Simulation summary

## Hf$_2$Fe$_3$Si$_4$ (Cmce, no. 64)
DFT-r2SCAN results
elastic stiffness constant C$_{44}$: 97.9 GPa
elastic stiffness constant C$_{55}$: 128 GPa
elastic stiffness constant C$_{66}$: 57.0 GPa

## Hf$_2$AuC (Cmcm, no. 63)
DFT-r2SCAN results
elastic stiffness constant C$_{44}$: 90.0 GPa
elastic stiffness constant C$_{55}$: 95.3 GPa
elastic stiffness constant C$_{66}$: 15.2 GPa

## FrNpF6 (P-1)
r2SCAN+U results
theoretical band gap E$_g$: 2.06 eV

## ordered KTa$_{0.5}$Nb$_{0.5}$O$_3$ (P4mm, no. 99)
DFT-r2SCAN results
bandgap (r2SCAN, SOC not included): 2.27 eV
experiment: KTa0.5Nb0.5O3 (alloy): band gap 3.6 eV

## C$_7$H$_8$O$_9$PbS (P$\bar{1}$, no. 2)
r2SCAN+rVV10 results
nearest-neighbour H–O distance: 0.97 Å
nearest-neighbour H–C distance: 1.08 Å
nearest-neighbour C–O distance: 1.27 Å
d$_{NN}$(C–C): 1.38 Å
nearest-neighbour O–S distance: 1.46 Å
nearest-neighbour Pb–O distance: 2.48 Å

## NbIBr$_3$ (Immm, no. 71)
r2SCAN+rVV10 shifted to the HSE06 gap results
long-wavelength index of refraction: 2.53
high-frequency dielectric constant: 6.41
index of refraction at 589 nm: 3.06
zero-frequency electronic birefringence Δn(0): 0.360
birefringence (λ = 589 nm): 0.676
direct optical absorption onset E$_{onset}$ at 1 μm⁻¹: 1.73 eV

## NaH3Se2O6 (P21/c)
DFT-r2SCAN results
hole effective mass along a: 3.8 m0
hole effective mass along the b axis: 4.3 m0
effective hole mass along the ab-plane normal: 11 m0

## BaMo2O4(PO4)2 (P21/c)
DFT-r2SCAN results
ratio of bulk modulus to shear modulus: 1.64
v$_l$: 5.19 km s⁻¹
transverse speed of sound: 3.01 km s⁻¹
average elastic wave velocity v$_m$: 3.34 km s⁻¹
T$_D$: 418 K
minimum lattice thermal conductivity: 1.1 W/mK

## Rb$_2$MoO$_2$S$_2$ (C2/c, no. 15)
r2SCAN+rVV10 results
ΔE$_f$: -1.73 eV atom⁻¹

## ordered ZnSnSb$_{1.5}$P$_{0.5}$ (C2, no. 5)
r2SCAN+rVV10 shifted to the HSE06 gap results
refractive index n at 17° from [100] (λ = 589 nm): 3.94
refractive index at 589 nm for light polarized along b: 4.18
index of refraction at 589 nm for light polarized 43° from the c-axis: 4.58

## KNaTe (Pnma, no. 62)
r2SCAN+rVV10 results
conduction-band density-of-states effective mass: 0.24 m0
conduction band effective density of states N$_c$ at 300 K: 2.9e+18 per cm³
E$_{CB2}$ − E$_{CB1}$: 0.90 eV
hole effective mass m$_p$*: 1.5 m0
valence band DOS mass: 1.8 m0
N$_v$ at 300 K: 6e+19 per cm³

## ordered Hf$_{0.75}$Ti$_{0.25}$Rh (P4/mmm, no. 123)
DFT-r2SCAN results
bare Drude plasma energy: 5.13 eV
lowest of the three principal unscreened plasma energies: 3.70 eV
ħω of the lowest plasmon: 12.16 eV
quasi-static Q$_{LSPR}$ (−ε$_1$/ε$_2$) at 633 nm: 0.14
percentage of solar radiation absorbed by an opaque slab: 41 %
visible light transmittance of a 10 nm film: 42 %

## C$_{13}$H$_{20}$ClGaN$_2$O$_2$ (P$\bar{1}$, no. 2)
r2SCAN+rVV10 results
2p-projected electron count per N site in the occupied bands: 3.6
occupied N 2p band center relative to the valence band maximum: -4.27 eV
1s-projected electron count per H site in the occupied bands: 0.7
occupied H 1s band center relative to the valence band maximum: -5.14 eV
4s-projected electron count per Ga site in the occupied bands: 0.7
occupied Ga 4s band center relative to the valence band maximum: -7.56 eV

## Ag$_6$Sn$_5$ (C2/c, no. 15), recoil-free γ-ray resonance absorption by tin-119
DFT-r2SCAN results
average isomer shift relative to CaSnO$_3$ or SnO$_2$: 2.46 mm/s

## LiYbFeF$_6$ (P$\bar{1}$, no. 2)
r2SCAN+U results
largest on-site spin moment (sphere-integrated): 3.64 μB
energy by which the best altermagnetic configuration is favored over the best non-altermagnetic one: -5.5 meV per magnetic atom

## Hf$_4$SnTe$_5$ (C2/m, no. 12)
r2SCAN+rVV10 results
plasma energy: 3.17 eV
root-mean-square Fermi velocity: 5.27 ×10⁵ m/s
interconnect figure of merit ρλ: 27.4 ×10⁻¹⁶ Ω m²
minimum plasma frequency: 1.95 eV
Drude plasma energy (maximum over directions): 3.84 eV
resistivity scaling figure of merit ρλ for the best axis: 20.4 ×10⁻¹⁶ Ω m²